Calculated properties

HgPSe$_{2}$S (No. 2) was studied in r²SCAN+rVV10, where its average Bader volume of Hg equals 23.0 Å³, its average Bader volume of P equals 13.2 Å³, its average Bader volume of Se equals 30.9 Å³ and its average Bader volume of S equals 30.1 Å³. Within r2SCAN, SrNiGa$_{4}$ (No. 63) is found to have an average Bader volume of Sr of 17.5 Å³, an average Bader volume of Ni of 15.3 Å³ and an average Bader volume of Ga of 19.4 Å³. AgSe (No. 63) was studied in r²SCAN+rVV10, where its average Bader volume of Ag equals 22.0 Å³ and its average Bader volume of Se equals 26.8 Å³. Within r2SCAN, Ca$_{2}$YZn$_{6}$ (No. 191) is found to have an average Bader volume of Ca of 14.2 Å³, an average Bader volume of Y of 17.2 Å³ and an average Bader volume of Zn of 23.7 Å³.